Computed values

We ran r2SCAN+rVV10 on the NdS(100) [Fm-3m]/LuMg(100) [Pm-3m] interface and found that its separation work is 1.49 J m⁻², its shortest interatomic distance across the interface is 2.64 Å and its contact potential difference is -0.83 eV.

When the Ba2ZnN2(101) [I4/mmm]/Gd3BiO3(001) [C2/m] interface is calculated with r2SCAN+rVV10, the separation work is 1.67 J m⁻², the shortest interatomic distance across the interface is 2.22 Å and the potential step due to the interface dipole is -1.90 eV.

When the TiC(100) [Fm-3m]/BaCeO3(010) [Pnma] interface is calculated with r2SCAN+rVV10 (remark: this method failed a lab check: work of separation), the separation work is 1.68 J m⁻².

We ran r2SCAN+rVV10 on the Li2Te(111) [Fm-3m]/Sb2Se3(100) [Pnma] interface and found that its separation work is 0.25 J m⁻², its shortest interatomic distance across the interface is 2.63 Å and its potential step due to the interface dipole is -0.28 eV.

When the TiO2(110) [P4_2/mnm]/CdTe(110) [F-43m] interface is calculated with r2SCAN+rVV10, the separation work is 0.56 J m⁻², the shortest interatomic distance across the interface is 2.36 Å and the potential step due to the interface dipole is 0.09 eV.

When the Sc3InN(111) [Pm-3m]/ZrS2(0001) [P-3m1] interface is calculated with r2SCAN+rVV10 (remark: this method failed a lab check: work of separation), the separation work is 1.87 J m⁻².

When the VNi3(101) [I4/mmm]/CaGeN2(110) [I-42d] interface is calculated with r2SCAN+rVV10 (remark: this method failed a lab check: work of separation), the separation work is 3.58 J m⁻².

We ran r2SCAN+rVV10 on the PtO2(110) [Pnnm]/Cu2MgSiS4(110) [Pmn2_1] interface and found that its separation work is 1.46 J m⁻², its shortest interatomic distance across the interface is 1.88 Å and its potential step due to the interface dipole is 1.89 eV.

We ran r2SCAN+rVV10 on the WP2(021) [Cmc2_1]/Ge2As2Te5(0001) [P-3m1] interface (remark: this method failed a lab check: work of separation) and found that its separation work is 0.43 J m⁻².

We ran r2SCAN+rVV10 on the NaF(100) [Fm-3m]/HfSiO4(110) [I4_1/amd] interface and found that its separation work is 0.43 J m⁻², its shortest interatomic distance across the interface is 2.00 Å and its potential step due to the interface dipole is -1.20 eV.

We ran r2SCAN+rVV10 on Pm-3m NdZn(100) on Pm-3m YPt3(100) and found that its separation work is 4.40 J m⁻², its shortest interatomic distance across the interface is 2.38 Å and its contact potential difference is -1.18 eV.

We ran r2SCAN+rVV10 on P-4m2 Si3Ge(112) [diamond structure (110)] on Fd-3m Ge(110) and found that its separation work is 2.93 J m⁻², its shortest interatomic distance across the interface is 2.41 Å and its interface dipole barrier is -0.01 eV.